First-principles data

r2SCAN+rVV10 predicts that an isolated slab with 4 metal-atom layers built from bulk P42/nmc Hf$_{0.5}$Zr$_{0.5}$O$_{2}$ in the (110) orientation (indexed on a 3.6 × 3.6 × 5.2 Å cell, Hf and Zr in alternate planes, with 2 × (O replaced by 2 F) on each face per 26 Å² cell) (remark: not checked against measurements; the film left that phase as it relaxed, and what it became depends on the search) has an average surface M–F_2c bond length of 2.10 angstrom, a mean QTAIM charge of surface F with 2 nearest-neighbour cations of -0.74 e, an average surface M–O_3c bond length of 2.06 angstrom and a mean QTAIM charge of surface O with 3 nearest-neighbour cations of -1.29 e. r2SCAN+rVV10 predicts that a free-standing (001) slab of polar orthorhombic (Pca21) ZrO$_{2}$ with 6 cation layers (polar axis c, with 2 HF taken up on each face per 27 Å² cell, faces named by its polarization as cut) (remark: not checked against measurements; the film left that phase as it relaxed, and what it became depends on the search) has an average bond length of 2-fold coordinated F at the negative polar surface of 2.16 angstrom, an avg. F Bader charge (bound to 2 cations, negative polar face) of -0.79 e, an average bond length of 3-fold coordinated O at the negative polar surface of 2.08 angstrom, an avg. O Bader charge (bound to 3 cations, negative polar face) of -1.29 e, a d$_{avg}$(OH–cation) for 2-fold coordination at the negative polar surface of 2.16 angstrom and a Bader charge averaged over OH species bonded to 2 cations at the surface with negative bound charge of -0.65 e. r2SCAN+rVV10 predicts that an isolated slab with 8 metal-atom layers built from bulk P21/c HfO$_{2}$ in the (011) orientation (with 3 × (O replaced by 2 F) on each face per 37 Å² cell) (remark: not checked against measurements) has a mean bond length of F bound to 2 cations (inside the film) of 2.18 Å and a mean Bader charge of F bound to 2 cations (inside the film) of -0.80 e. r2SCAN+rVV10 gives an unsupported (100) nanosheet of 8 cation layers taken from cubic rock-salt MgO (Fm-3m) (2×2 cell, with 4 HF taken up on each face per 35 Å² cell) (remark: not checked against measurements; it may have no barrier to the lower form; sensitive to the arrangement of H; only metastable) an average metal–fluorine bond distance for F bonded to 2 cations on the side with the lower vacuum level of 1.97 angstrom, an average net charge from Bader partitioning for fluorine bonded to 2 cations at the surface with the lower vacuum energy level of -0.86 e, an average metal–fluorine bond distance for F bonded to 4 cations on the side with the lower vacuum level of 2.10 angstrom, an average net charge from Bader partitioning for fluorine bonded to 4 cations at the surface with the lower vacuum energy level of -0.90 e, an average metal–fluorine bond distance for F bonded to 5 cations on the side with the lower vacuum level of 2.14 angstrom and an average net charge from Bader partitioning for fluorine bonded to 5 cations at the surface with the lower vacuum energy level of -0.91 e.